Simulation summary

- monoclinic ScTaCl8 (No. 3), [010]–[100] shear strain: +4.5%: PET-MAD-S 1.6+D3(BJ) (machine-learned potential) energy difference ΔE with respect to the unstrained lattice 1.942 meV per atom, stress in shear 0.528 GPa